Within LAK, ordered Sr0.5Ca0.5SnO3 (space group I-42m) (remark: doubtful) is found to have a reciprocal of the direction-averaged inverse hole effective mass of 1.649 mₑ.

AgLiClBr (space group P3m1) was studied in PBE, where its reciprocal of the direction-averaged inverse hole effective mass equals 1.272 mₑ.